We ran HSE06 on FeCo4Mn [P3m1, #156] and found that its calculated VBM–CBM gap is 0.00 eV. When Ti2Sn3C5 [R3m] is calculated with PBEsol, the formation energy from the elements is 0.39 eV/atom. We ran WC on RbLaF4 [P4/mmm] (remark: doubtful) and found that its electron effective mass m* is 4.20 m₀. When TaRu7 [P-6m2, #187] is calculated with WC, the volume is 14.0 A^3/atom. When FrFeF6 [R-3m, #166] (at the lattice parameters of FrRuF6) is calculated with HSE03, the calculated VBM–CBM gap is 3.85 eV. We ran HSE06 on Rb2SnBrCl3I2 [Fmm2, #42] and found that its ω_max(Γ) of the simulation cell is 290.5 cm^-1. When gamma-Sr2GeSe4 (-0.75% (001) biaxial strain) is calculated with r2SCAN, the energy difference ΔE with respect to the unstrained lattice is 0.525 meV per atom and the half-trace of the in-plane stress tensor (compression negative) is -0.394 GPa. We ran r2SCAN on Li2RbPSe2S2 [Fmm2, #42] and found that its average Se nearest-neighbor distance is 2.217 angstrom. We ran PBE0 on PbMg2H6 [P4/mmm] and found that its lowest optical phonon frequency at Γ (imaginary shown as negative) is -154.7 cm^-1. When InGa2AsP2 [I-4m2] is calculated with HSE06, the calculated minimum vertical band gap is 1.614 eV. In experiments on unstrained GeO2 (phase not stated), the static permittivity is 7.44 (in the basal plane, 298 K, infrared). We ran r2SCAN on α-quartz GeO2 [P3121] (+2.25% shear strain between [1-100] and [11-20]) and found that its low-frequency dielectric constant is 5.9. We ran PBEsol on NiPtAl2 [P4/mmm] (-1.6% uniaxial strain along [001]) (remark: without LO-TO splitting) and found that its highest optical phonon frequency at Γ is 343 cm^-1. We ran r2SCAN on Cd6MgS7 [R3m, #160] and found that its K0 is 60 GPa. We ran PBEsol on ZrTi2TaN4 [P2/m, #10] and found that its K0 is 298 GPa. When HfAlC2 [P4/mmm, #123] is calculated with PET-OMat-S (machine-learned potential), the K0 is 199 GPa. When Zr2Mo2CN [P2/m, #10] is calculated with PBEsol, the formation energy from the elements is -0.71 eV/atom.